Task: estimate the PBE0-D3(BJ)/SMD//B3LYP-D4 result for the rupture of the Si–H bond in SiH3-H by hydrolysis in aqueous medium with H3PO4 as promoter (3 additional explicit water molecules, 1 M etchant, direct pathway without adduct formation) (remark: this method missed its lab check; the change with temperature is unreliable).
Answer: common logarithm of the transition-state theory (TST) rate per bond per second in 1 molar etchant at 80 °C -5.7 and common logarithm of the transition-state theory (TST) rate per bond per second in 1 molar etchant at 160 °C -3.7

Q: What does r2SCAN-D4/SMD//B3LYP-D4 give for Si-C bond breaking in SiF3-CH=CH2 by HF2⁻ in aqueous solution, modelling a low-k film as deposited or plasma-exposed (3 additional explicit H₂O, etchant at 1 mol L⁻¹, associative reaction path) (remark: this method missed its lab check; the change with temperature is unreliable)?
A: The common logarithm of the transition-state theory (TST) rate per bond per second in 1 molar etchant at 80 °C is 3.0.

Q: What does r2SCAN-D4/SMD//B3LYP-D4 give for NH3-mediated aqueous Si–O bond hydrolysis in the Si(NH2)(OH)2-OSiH3 cluster model of SiO_xN_y (3 additional explicit H₂O, etchant at 1 mol L⁻¹, associative reaction path) (remark: this method missed its lab check; the change with temperature is unreliable; probably overstates the barrier, as another protonated group would leave first)?
A: The common logarithm of the transition-state theory (TST) rate per bond per second in 1 molar etchant at 80 °C is 5.0.

Q: What does ωB97M-V/C-PCM//B3LYP-D4 give for the aqueous cleavage of the B-O bond of B(OH)2-OSi(OH)3 (a cluster model of borosilicate glass) by HF2⁻ (no further explicit waters, etchant at 1 mol/L, associative path) (remark: this method missed its lab check; the change with temperature is unreliable; with so few waters the barrier may be far off)?
A: The common logarithm of the transition-state theory (TST) rate per bond per second in 1 molar etchant at 80 °C is 4.5.

Task: estimate the LC-ωPBE-D3(BJ)/SMD//B3LYP-D4 result for the aqueous oxidation of the Si-H bond of SiH2(SiH3)-H (a cluster model of silicon) by H2O2 with HCl (3 further explicit waters, etchant at 1 mol/L, its parts already together, one-step oxidation) (remark: this method missed its lab check; the change with temperature is unreliable).
Answer: log10(k_Eyring/s⁻¹) per bond at 80 °C with 1 mol/L pre-associated etchant -13.0

Task: estimate the LC-ωPBE-D3(BJ)/SMD//B3LYP-D4 result for the wet-etch step in which aqueous OH⁻ breaks the In-N bond of the InN cluster model InCl2(H2O)-NHIn(OH)2(H2O) (hydrolysis reaction, 3 additional explicit waters, etchant concentration 1 mol/L) (remark: this method missed its lab check; the change with temperature is unreliable; the metal has fewer neighbors than in many solids, so may react far more easily than its film; the metal may hold too few waters; ωB97M-V's barriers on metals are below measured ones; forms with a further bridge, which can be much lower, were left out).
Answer: common logarithm of the transition-state theory (TST) rate per bond per second in 1 molar etchant at 80 °C 3.9

Q: What does LC-ωPBE-D3(BJ)/SMD//B3LYP-D4 give for the aqueous oxidation of the Si-H bond of Si(OSiH3)2(SiH3)-H (a cluster model of silicon's native oxide) by peracetic acid with HF (extra explicit H2O: 3, etchant: 1 M and preassociated, oxidation: multistep) (remark: this method missed its lab check; the change with temperature is unreliable)?
A: The log10(k_Eyring/s⁻¹) per bond at 80 °C with 1 mol/L pre-associated etchant is -6.2.

Task: estimate the r2SCAN-D4/SMD//B3LYP-D4 result for germanium Ge-Ge bond oxidation (aqueous, oxidizer H2O2, cluster model Ge(GeH3)(OH)F-GeH3) (extra explicit H2O: 3, etchant: 1 mol/L, reaction type: multistep oxidation) (remark: this method missed its lab check; the change with temperature is unreliable; ωB97M-V's barriers for Ge and SiGe are far above those from measured etch rates).
Answer: common logarithm of the transition-state theory (TST) rate per bond per second in 1 molar etchant at 80 °C 0.9

Q: What does ωB97M-V/C-PCM//B3LYP-D4 give for the aqueous cleavage of the Si-Br bond of Si(SiH3)3-Br (a cluster model of silicon after a halogen's etch) by HO2⁻ (keeping its O-O bond) (3 additional explicit H₂O, etchant at 1 mol L⁻¹, associative reaction path) (remark: this method missed its lab check; the change with temperature is unreliable; rough, as its top isn't a saddle)?
A: The common logarithm of the transition-state theory (TST) rate per bond per second in 1 molar etchant at 80 °C is 8.1.

Task: estimate the ωB97M-V/C-PCM//B3LYP-D4 result for HF/H3O⁺ cleavage of the Si-O bond in Si(CH2NH2)(OH)2-OSiH3, a cluster model of a low-k film or silane monolayer, in aqueous solution (3 additional explicit water molecules, 1 M preassociated etchant, associative pathway) (remark: this method missed its lab check; the change with temperature is unreliable).
Answer: log10(k_Eyring/s⁻¹) per bond at 80 °C with 1 mol/L pre-associated etchant 8.0

Task: estimate the r2SCAN-D4/SMD//B3LYP-D4 result for wet-etch cleavage of the B–N linkage in B(NH2)(OH)–NHB(NH2)2 by H3PO4 in aqueous solution, a cluster model for boron nitride (3 additional explicit H₂O, etchant at 1 mol L⁻¹, associative reaction path) (remark: this method missed its lab check; the change with temperature is unreliable; probably overstates the barrier, as another protonated group would leave first).
Answer: common logarithm of the transition-state theory (TST) rate per bond per second in 1 molar etchant at 80 °C 6.7 and common logarithm of the transition-state theory (TST) rate per bond per second in 1 molar etchant at 160 °C 7.5

Q: What does DLPNO-CCSD(T)/CBS//B3LYP-D4 plus ωB97M-V/SMD solvation give for Si–Ge bond oxidation in Si(GeH3)(OH)2-GeH3 (SiGe model cluster) by aqueous HO2⁻ (multi-step oxidation in 1 M etchant, no added explicit water molecules) (remark: this method missed its lab check; the change with temperature is unreliable; with so few waters the barrier may be far off; ωB97M-V's barriers for Ge and SiGe are far above those from measured etch rates)?
A: The common logarithm of the transition-state theory (TST) rate per bond per second in 1 molar etchant at 80 °C is 7.4.